Calculated properties

- LiP<sub>3</sub> (lithium phosphide) in Cmcm: r²SCAN+rVV10 G 14 GPa, Young's modulus E 37 GPa
- RbNi<sub>14</sub>Cu<sub>7</sub>Zn<sub>5</sub>Te<sub>2</sub> in P4mm: r2SCAN meta-GGA G 40 GPa, Young's modulus E 104 GPa
- TaAsO<sub>5</sub> in C2: r2SCAN meta-GGA G 40 GPa, Young's modulus E 90 GPa
- CsHfReN<sub>4</sub> (cesium hafnium rhenium nitride) in R-3m: r²SCAN+rVV10 G 21 GPa, Young's modulus E 54 GPa
- Ba₆Sc₂HfNbO₁₂Br₂ in P4mm: r²SCAN+rVV10 G 51 GPa, Young's modulus E 128 GPa
- Co-Ni compound CoNi<sub>2</sub> in Cmcm: r2SCAN meta-GGA G 97 GPa, Young's modulus E 253 GPa
- Ir<sub>19</sub>Al<sub>17</sub>Si<sub>25</sub> (iridium aluminum silicide) in Imm2: r2SCAN meta-GGA G 63 GPa, Young's modulus E 170 GPa
- Bi2O2(C4O4) in C2/m: r²SCAN+rVV10 G 20 GPa, Young's modulus E 52 GPa
- CaTaN<sub>2</sub> (calcium tantalum nitride) in Pnma: r2SCAN meta-GGA G 107 GPa, Young's modulus E 268 GPa
- Ti5N6 in Cmme: GGA-PBEsol G 164 GPa, Young's modulus E 403 GPa
- KCu<sub>3</sub>WS<sub>4</sub> (potassium copper tungsten sulfide) in P2: r2SCAN meta-GGA G 11 GPa, Young's modulus E 28 GPa
- Ni<sub>6</sub>SnSb (nickel tin antimonide) in Pmm2: r2SCAN meta-GGA G 64 GPa, Young's modulus E 173 GPa
- Y<sub>2</sub>Bi<sub>4</sub>O<sub>8</sub>Te in I4/mmm: r²SCAN+rVV10 G 33 GPa, Young's modulus E 84 GPa
- Ba<sub>4</sub>W<sub>3</sub>TeO<sub>16</sub> in P-4: r2SCAN meta-GGA G 26 GPa, Young's modulus E 69 GPa
- La<sub>2</sub>AcNi<sub>6</sub>B<sub>6</sub>C<sub>3</sub> in I4/mmm: r2SCAN meta-GGA G 69 GPa, Young's modulus E 182 GPa
- Co-Ni-Be compound Co<sub>2</sub>NiBe<sub>3</sub> in P-3m1: r2SCAN meta-GGA G 141 GPa, Young's modulus E 342 GPa